Computed values

TM run on RhNbO4, (001) film, about 13 Å thick (on the ordered crystal's own axes), with Se for the outermost O finished: electron affinity = 5.07 eV
r²SCAN+SOC run on ScRuNiZn (F-43m), substitutional La impurity at the Sc site, 1 in 8 finished: density of states within about 0.4 eV of the Fermi energy = 0.577 states/eV per atom
r²SCAN0 run on ordered MoS1.5Te0.25Se0.25 (P1) finished: calculated energy gap = 2.17 eV
r²SCAN+SOC run on Ba2SrSeO6 (Fm-3m), (110) facet, 11.8 Å film finished: calculated energy gap = 2.39 eV
r²SCAN run on VPd (P4/nmm), (100) facet, 9.2 Å film (remark: doubtful: the cells may be in different spin or electronic states, so their differences needn't come from the stated change) finished: total magnetic moment per atom = 0.40 μB/atom
rev-vdW-DF2 run on Mg3Ru3Ga2B (P-62m), neutral antisite Mg on the Ru sublattice, 27-atom cell, from the pure elements (remark: doubtful: it includes the strain energy of another functional's geometry) finished: ΔE_f = 0.79 eV
r²SCAN run on PbZrO3 (P21/c), (001) facet, 11.3 Å film finished: electron affinity = 2.34 eV
vdW-DF-cx run on SrTa3O6 (R3m), substitutional W impurity at the Ta site, 1 in 15 finished: density of states within about 0.4 eV of the Fermi energy = 0.390 states/eV per atom
MS1 run on AgInSTe (Cc), (010) facet, 4.3 Å film finished: ionization potential = 5.72 eV
r²SCAN+D3(BJ) run on VRh3 (Pm-3m) finished: density of states within about 0.2 eV of the Fermi energy = 0.543 states/eV per atom, average v_F = 5.197 10⁵ m/s
PET-OMat-S (machine-learned potential) run on BaAu2ZnIn (I-4m2), (100) facet, 9.0 Å film finished: specific surface energy = 0.55 J/m^2
GGA-PBEsol run on Sc2CoAs (Amm2), substitutional P impurity at the As site, 1 in 6 finished: density of states within about 0.4 eV of the Fermi energy = 0.734 states/eV per atom
MACE-MPA-0+D3(BJ) (machine-learned potential) run on TeAsI (P21/m), sheet, 3 layers finished: cleaving energy = 0.36 J/m^2
r²SCAN run on Ga4As3N (Pm-3m) finished: calculated density = 6.363 g cm⁻³, mean nearest-neighbour distance = 2.566 Å, average distance between N and its 6 nearest neighbours = 2.566 Å, average distance between As and its 6 nearest neighbours = 2.566 Å
GGA-PBEsol run on Fe8Al (I4/mmm) finished: density of states within about 0.4 eV of the Fermi energy = 1.005 states/eV per atom, spin polarization ratio near the Fermi energy = 25.37 %, max. atomic spin moment m_s = 2.139 μB
MVS run on Sc4PtNi2Au (R-3m), (11-20) facet, 11.4 Å film finished: WF = 3.57 eV